Simulation summary

Task: estimate the binary-encounter-Bethe (BEB) theory on G0W0 levels//ωB97X-D3(BJ) result for gaseous AsMe2(NCO) (name: (isocyanato)dimethylarsine) (remark: not checked against measurements).
Answer: electron impact energy at maximum σ_ion 76 eV

Q: What does binary-encounter-Bethe (BEB) theory on G0W0 levels//ωB97X-D3(BJ) give for gaseous GeBr3I (name: tribromoiodogermane) (remark: not checked against measurements)?
A: The electron impact energy at maximum σ_ion is 58 eV.

Task: estimate the binary-encounter-Bethe (BEB) theory on G0W0 levels//ωB97X-D3(BJ) result for gaseous SiHMe(OEt) (name: ethoxohydrido(methyl)silicon) (remark: not checked against measurements).
Answer: electron impact energy at maximum σ_ion 72 eV

Task: estimate the binary-encounter-Bethe (BEB) theory on G0W0 levels//ωB97X-D3(BJ) result for gaseous GeMe3(NEtMe) (name: (ethylmethylamino)trimethylgermane) (remark: not checked against measurements).
Answer: electron impact energy at maximum σ_ion 70 eV